With r²SCAN, we obtain for FrLa3F10 (Fm-3m) a lanthanum 5d occupation number per atom of 0.9, a La 5d-band center vs. VBM (occupied states) of -1.70 eV, a lanthanum 4f occupation number per atom of 0.2, a La 4f-band center vs. VBM (occupied states) of -0.95 eV, a fluorine 2p occupation number per atom of 5.5 and a F 2p-band center vs. VBM (occupied states) of -0.93 eV.

Calculations on sodium lead iodide (Na₂PbI₄) (Cmmm) with r²SCAN+rVV10 yield an energy offset between the first and second valence bands of 0.50 eV.

Calculations on RbSb₄F₁₃ (I4/m) with r²SCAN+rVV10 yield a ∂Eg/∂p of -51.6 meV/GPa, a theoretical dE_g/d ln V of 1.20 eV, a theoretical dE_g^dir/d ln V of 0.97 eV and a bulk modulus of elasticity of 23.2 GPa.

With r²SCAN+U, we obtain for MgFeV(P2O7)2 (P1) an oxygen 2p occupation number per atom of 5.1 and an O 2p-band center vs. VBM (occupied states) of -4.45 eV.

With r²SCAN, we obtain for the V-Cr-Pd compound VCr₂Pd₉ (P4/mmm) an average Bader volume per V atom of 10.0 Å^3, an average Bader volume per Cr atom of 10.8 Å^3 and an average Bader volume per Pd atom of 16.1 Å^3.

With r²SCAN+rVV10 shifted to the HSE06 gap, we obtain for the Ba-Sc-Bi compound Ba₃ScBi₃ (P2₁/c) a static refractive index n(0) of 3.03, a high-frequency dielectric constant of 9.16, a refractive index at 589 nm of 3.72, a Δn(λ → ∞) of 0.132, a birefringence Δn at 589 nm of 0.489 and a lowest photon energy with direct absorption coefficient α_dir ≥ 1 μm⁻¹ of 1.53 eV.

Calculations on rubidium thallium chromium bromide (RbTl₂CrBr₆) (R-3) with r²SCAN+U+rVV10 yield a Curie temp. of 4.6 K, a T_MFA of 6.1 K, a Weiss temperature of 6.1 K, a width of the magnon spectrum of 1.9 meV, a magnon stiffness of 9.2 meV Å² and an exchange stiffness constant of 0.03 pJ/m.

Calculations on the Mg-Al-Sn compound Mg₃AlSn₂ (Cmmm) with r²SCAN yield a product of resistivity and electron mean free path along the least favourable axis of 10.8 ×10⁻¹⁶ Ω m².